DFT results

[RPBE] Zn at the Σ5 (310)[001] symmetric tilt grain boundary in fcc Al, one solute atom per 1.01 nm² (remark: the same calculation in r2SCAN missed its lab check): energy change on moving the solute from a substitutional site in bulk Al to the most stable segregation site = -0.13 eV